DFT results

## a-InGaZnO$_4$ (low density, 4.75 g/cc), O atom (neighbours Ga at 1.81 Å (which has 4 O), In at 2.09 Å (5 O), Zn at 2.18 Å (5 O), In at 2.41 Å (5 O)), defect-free, quenched sample 8
r2SCAN results
remark: not checked against measurements; a learned potential made the glass
initial-state ΔBE(O 1s) vs. the O mean in the defect-free film: -0.12 eV